r2SCAN+rVV10 gives a loss peak (mostly the O-H stretch of OH bonded to Si) in the infrared difference spectrum (after less before, reacting groups only, field normal to the surface, 20 cm-1 line width) of the step O-H* + RuCp2 → O-Ru(C5H5)* + CpH on Q³ α-cristobalite SiO2(101) surface (4.9 SiOH nm⁻²) (cell area 1.6 nm²) (remark: such values missed their lab check in r2SCAN+rVV10; the product may have lower forms) a harmonic normal-mode frequency of 3771 cm⁻¹.

HSE06 at r2SCAN's lattice predicts that Ga on Si's site next to interstitial C in diamond cubic Si (space group Fd-3m) (charge -1, Cs symmetry, local vibrational mode: the 2nd highest of 3) has a harmonic mode frequency ω (64-site supercell, Brillouin zone sampled at one point) of 790 cm⁻¹.